r2SCAN ΔSCF on r2SCAN+rVV10 geometries gives a surface Ga atom (bonded to 4 O, and to N of the adsorbate; 0.8 Å below the adsorbate-free surface's top heavy atom) beside reacted Sn(NMe2)4 (turned into C8H25N4Sn (with H from the slab, on Ga and O)) on amorphous InGaZnO4 with 6.9 OH groups/nm² (surface concentration Γ = 0.86 nm⁻²) (remark: its lab check passed, but had no case like this; one small patch, and a learned potential made the glass; the surface is metastable, as it has a lower form; its calibration, in a metal, may not carry over; other products may be lower) a Ga 2p3/2 BE (vs. E_vac of the adsorbate-free surface, one-point calibration to experiment) of 1122.06 eV.